Calculated properties

crystal	case	functional	remark	shift of the vacuum level from the unmodified surface, relative to the potential deep in the slab [eV]
Cl-covered GaN(10-10) at a coverage of 12.2 Cl atoms/nm², starting from the clean surface	0.99 nm² cell	HSE06//r²SCAN+rVV10	a rebuilt layer, which a real surface needn't reach	1.98
a rearranged form of hydroxylated tetragonal SrTiO3(001), SrO-ended, with OH that bridge two Sr and lattice OH, after adsorbing 3.3 HCl per nm²	1.21 nm² cell	HSE06//r²SCAN+rVV10	a rebuilt layer, which a real surface needn't reach	1.48
partially Cl-substituted Ge(100)-(2×1) with one OH and one H per dimer and all OH on the same side of the row, 3.1 OH nm⁻² exchanged for Cl	1.28 nm² cell	HSE06//r²SCAN+rVV10	r2SCAN+rVV10 missed its lab check on level shifts	0.87
initially bare surface of amorphous Al2O3 with sulfur replacing 7.2 oxygen atoms per square nanometer	1.11 nm² cell	r²SCAN+rVV10	a rebuilt layer, which a real surface needn't reach; one patch of a glass that a learned potential made	1.08